First-principles data

r²SCAN+rVV10 predicts that YGaTe [P4/nmm] has an incompressibility of 60 GPa.
r2SCAN predicts that MgZn$_{7}$Sc$_{4}$Ti$_{8}$Ta$_{4}$O$_{40}$ [P2] has an incompressibility of 175 GPa.
r2SCAN predicts that SrNiIn$_{4}$ [Cmcm] has an incompressibility of 56 GPa.
r2SCAN predicts that GaCrMo$_{2}$O$_{8}$ [Immm] has an incompressibility of 239 GPa.
r2SCAN predicts that Mg6Zn5In2Sb2O18F2 [I-4] has an incompressibility of 143 GPa.
PBEsol gives CsSrRu$_{4}$As$_{4}$ [P4/mmm] an incompressibility of 61 GPa.
r2SCAN predicts that HfZr$_{3}$O [Pm$\bar{3}$m] has an incompressibility of 135 GPa.
r2SCAN predicts that Y$_{2}$Sc$_{3}$RuSn$_{2}$ [P4/mmm] has an incompressibility of 76 GPa.